DFT results

We ran HSE06-D3(BJ)//r2SCAN+rVV10 on the reaction F* + MoCl5 → Cl* + MoFCl4 on amorphous SiO2 with 4.1 F per nm² (1.45 nm² cell) (remark: not checked against measurements; one patch of a glass that a learned potential made; the slab has a lower form) and found that its reaction energy from the separated reactants to the adsorbed products is 0.06 eV, its energy of the separated products relative to the separated reactants is 0.43 eV and its desorption energy E_des of the gas-phase product is 0.37 eV.
We ran r2SCAN ΔSCF on Mo incorporated on the Al sublattice in sapphire (aluminum(III) oxide) (charge +3, atom: Mo with 6 O at 1.83 to 1.99 Å, part of the defect) (remark: such values missed their lab check, which had only other elements) and found that its Mo 3d BE shift due to initial-state effects, relative to the Mo_i defect at q = 0 is 11.01 eV.
We ran r2SCAN+rVV10 on La-substituted polar orthorhombic Hf0.5Zr0.5O2 with La on 6.25% of cation sites and 1.56% of the O sites vacant to compensate it ((001) film, +1% biaxial strain, Hf15Zr15La2O63 SQS cell, single domain, axis 1 = long axis, axis 3 ∥ P (fluorite reference)) and found that its clamped-ion e33 is 0.58 C m⁻², its piezoelectric tensor component e33, internal-displacement contribution is -2.39 C m⁻² and its clamped-ion elastic constant C33 is 413 GPa.
We ran r2SCAN ΔSCF on r2SCAN+rVV10 geometries on a surface Si atom (bonded to 4 Ti and 3 Si, and to Ga of the adsorbate; level with the adsorbate-free surface's top heavy atom) beside reacted GaMe3 (split into C2H6Ga (on Si and Ti) and CH3 (on Si and Ti)) on bare TiSi2 (001) substrate (C54 phase) (θ = 0.64 nm⁻²) (remark: its lab check passed, but had no case like this; the thin slab distorts; the surface is metastable, as it has a lower form; other products may be lower) and found that its Fermi-referenced Si 2p3/2 XPS binding energy calibrated to a single measured peak is 98.99 eV, its binding energy offset of the silicon 2p3/2 photoemission peak from the substrate's own peak is 0.01 eV, its Si 2p3/2 BE shift from the substrate line (initial-state part only) is 0.09 eV and its core-hole screening contribution to the Si 2p3/2 BE shift relative to the substrate signal is -0.08 eV.
We ran transition-state theory on rev-vdW-DF2//r2SCAN+rVV10 on trimethoxy(phenyl)silane adsorbed on bare W(110) surface (10 Pa gas pressure, 1.13 nm² cell) (remark: this method missed its lab check on desorption; crowded by its periodic images) and found that its log10 of the fractional coverage of physisorbed or chemisorbed intact molecules in equilibrium with the gas at 250 °C, not counting reactions is 0.0.
We ran DFT (LDA) on the P21/c monoclinic phase of Hf0.5Zr0.5O2 with Ti dopants occupying 12.5% of cation sites (zero pressure, one Hf14Zr14Ti4O64 SQS) (remark: not checked against measurements) and found that its energy relative to the polar o-phase (Pca2_1) is -51.2 meV per formula unit.
We ran HSE06-D3(BJ)//r2SCAN+rVV10 on the etch step (*N)2(*NH)Si(SH) + HF(g) + H2O(g) → (*N)2(*NH)SiF + H2O(g) + H2S(g) (HF replacing SH, with H2O as the proton's relay) on β-Si3N4(0001) with 6.0 NH2 and 6.0 NH per nm² (1.50 nm² cell) (remark: not checked against measurements) and found that its energy of the separated products relative to the separated reactants is -0.71 eV, its energy of reaction from infinitely separated reactants to surface-bound products prior to desorption is -1.37 eV and its E_des (both gaseous products together) is 0.66 eV.
When V_O in a-InGaZnO4 (O coordination 2 Ga + 1 Zn, mean of 7 sites) is calculated with DFT-HSE06 (remark: a learned potential made the glass; not checked against measurements; the RPA puts such levels lower in energy; some of its traps are shallow in r2SCAN, and may ionise in a larger cell), the (2+/0) charge transition level below the CBM is -0.33 eV and the EC − ε(+2/0) after any downhill hop in each charge state is -0.29 eV.
We ran r2SCAN+rVV10//rev-vdW-DF2 on MoCl5 on H/Mo(321) at an H precoverage of 10.8 atoms/nm² (1.11 nm² surface supercell) (remark: the same calculation in rev-vdW-DF2 missed its lab check on clean surfaces; the layer rearranges into a higher form than its reference, and a lower one may exist; it may split as it lands; an adsorbed state may be short-lived) and found that its change in adsorption energy relative to the clean surface (positive = weaker binding) is 2.20 eV.
We ran PBE0-D3(BJ) on gaseous Cd(OEt)2 and found that its central-atom-to-ligand Cd-O distance is 1.965 angstrom, its IAO partial charge of the central Cd atom is 1.36 e and its Q_Bader of the central Cd is 1.17 e.
We ran r2SCAN molecular dynamics on the recoil ejection of GeH2 from the surface of H/Si0.5Ge0.5(100)-(2×1) (1 H per dimer atom) + HCl (4.9 nm⁻²) (kick along the outward normal to the group GeH2 as a whole, which has 1 Ge-Si and 1 Ge-Ge bonds to the surface and whose Ge lies 3.36 Å below the highest atom, 1.22 nm² cell at 0 K) (remark: not checked against measurements) and found that its critical recoil energy is 5.68 eV and its threshold recoil energy / frozen-atom removal energy is 1.29.
We ran DFT-r2SCAN on an O atom (bonded to 4 In; 3.42 Å from the defect) at an O vacancy holding one H (charge +1; as H on metal; the missing O was bonded to 2 In, 1 Ga and 1 Zn; nearest metals Zn at 1.9 Å, In at 2.2 Å, Ga at 2.4 Å, In at 2.6 Å and Zn at 3.1 Å) in amorphous In-Ga-Zn oxide (In:Ga:Zn = 2:1:2) (remark: not checked against measurements; a learned potential made the glass; without the cell's charged background, about 0.2 eV higher per unit of positive charge; with the core hole its sign may differ) and found that its initial-state O 1s core-level shift (CLS) from the mean O binding energy in the defect-free film is 0.71 eV and its defect-induced initial-state shift in the O 1s binding energy of the same atom is 0.05 eV.
When gaseous SeH(OMe) (name: hydrido(methoxo)selenium) is calculated with ωB97M-V//ωB97X-D3(BJ), the positive-ion energy change on relaxing from the neutral's geometry is -0.55 eV.
We ran RPBE on r2SCAN+rVV10 geometries on a shorted capacitor of polar (Pca21) Hf0.5Zr0.5O2 (001) between Ag(111) electrodes (8 cation planes thick, ordered alloy, fcc Ag strained to fit the film, abrupt single-domain model, polarization counted from cubic fluorite) (remark: not checked against measurements) and found that its electric field in the film perpendicular to the interfaces (positive in the polarisation direction) is 1.0 MV/cm.
When C incorporated on the O sublattice in tetragonal rutile tin(IV) oxide (charge +2, C1 symmetry, local vibrational mode: the 2nd highest of 3, mainly a stretch of O-C) is calculated with DFT-r2SCAN (remark: its lab check passed, but had no case like this), the harmonic vibrational frequency is 1260 cm⁻¹, the harmonic frequency with ¹³C substituted for ¹²C at the defect C atom is 1228 cm⁻¹ and the harmonic vibrational frequency with ¹⁸O substituted for ¹⁶O at an O site 1.31 Å from the defect C atom is 1236 cm⁻¹.
We ran HSE06 ΔSCF on r2SCAN geometries on an O atom (neighbours Ga at 1.89 Å (which has 4 O), Zn at 2.08 Å (4 O), In at 2.14 Å (6 O), In at 2.40 Å (6 O)) in amorphous In-Ga-Zn oxide (In:Ga:Zn = 4:1:1) (defect-free, quenched sample 3) (remark: not checked against measurements; a learned potential made the glass) and found that its EB(O 1s) − ⟨EB(O 1s, defect-free film)⟩ is 0.88 eV.
When Rh(acac)3 adsorbed on Si-terminated MnP-type RhSi(011) (axes b < a < c) precovered with 2.5 N(CH3)2 per nm² (1.58 nm² cell, acac: acetylacetonate) is calculated with RPBE//rev-vdW-DF2 (remark: the same calculation in rev-vdW-DF2 missed its lab check on clean surfaces), the adsorbate binding energy (negative = attractive) is 0.71 eV.
We ran r2SCAN on HSE06 geometries on the O–vacancy complex (O_As–V_Ga) in GaAs (gallium monoarsenide) (charge -1, spin 1/2, about Cs symmetry, nucleus: O with 3 Ga at 2.00 Å, part of the defect, 4.35 Å from the atom with the most spin) (remark: in a test radical the isotropic part was over 25% off the all-electron value) and found that its ¹⁷O isotropic hyperfine coupling constant is -0.23 MHz and its ¹⁷O axial hyperfine parameter b with A∥ = a + 2b is -0.32 MHz.
We ran DFT-r2SCAN on Si incorporated on the O sublattice in rhombohedral yttrium oxide fluoride in R-3m and found that its unpaired-electron count n_unp at a net charge of -3 is 1 and its unpaired-electron count n_unp at a net charge of -4 is 0.0.
We ran HSE06-D3(BJ)//r2SCAN+rVV10 on an inhibitor layer of (dimethylamino)trimethylsilane (bound by SiMe3(NMe2) + H* → SiC3H9* + C2H7N) on OH-terminated wurtzite ZnO(0001) with a bridging hydroxyl density of 5.6 nm⁻² (1.44 nm² surface unit cell) (remark: r2SCAN+rVV10 missed its lab check on layers' densities and losses; this layer may not form) and found that its reaction energy per added molecule from 0 to 0.7 per nm² is -1.12 eV, its reaction energy per added molecule from 0.7 to 1.4 per nm² is -1.18 eV, its reaction energy per added molecule from 1.4 to 2.1 per nm² is -1.25 eV, its reaction energy per added molecule from 2.1 to 2.8 per nm² is -1.32 eV and its reaction energy per added molecule from 2.8 to 3.5 per nm² is 0.57 eV.
We ran r2SCAN + transition-state theory on vacant O site in amorphous Ga–Zn oxide (Ga:Zn = 5:1) (simulation cell of 174 atoms, sample ID 6) (remark: a learned potential made the glass; not checked against measurements) and found that its activation energy of the defect diffusion coefficient, charge +2, 100–400 °C is 1.87 eV and its log10 of the diffusion pre-exponential factor D0 in cm²/s, charge state +2, 100 to 400 °C is 0.2.
When hydroxylated monoclinic HfO2(-111) (2.3 terminal OH and 2.3 bridging OH per nm²) with adsorbed Mo(C6H6)2 (molecular adsorbate, areal density 0.76 nm⁻²) is calculated with r2SCAN+rVV10, the q_ads (Bader, net) is 0.04 e and the adsorbate-induced shift of the vacuum level is -0.37 eV.
When Al-site Ru at the [001] symmetric tilt Σ5 (310) boundary in the L1₂ intermetallic Al3Sc (one solute per 1.06 nm² of boundary area) is calculated with DFT-r2SCAN (remark: not checked against measurements), the E_seg,min (from a substitutional site in bulk Al3Sc, negative if bound) is -1.64 eV.
We ran rev-vdW-DF2 on the elementary step CHCHC* + * → CHC* + CH* on Rh(211) (remark: this method missed its lab check) and found that its intrinsic activation energy of the surface step, from the adsorbed reactant is 1.21 eV.